Calculated properties

DFT (PBEsol) predicts that trigonal palladium(II) metaarsenate (P-31m) ((10-10) biaxial strain, ε = +1%) has a density of states within about 0.2 eV of the Fermi energy of 0.443 states/eV per atom, a strain energy per atom of 1.439 meV/atom and a mean in-plane stress σ∥ (positive = tensile) of 2.313 GPa.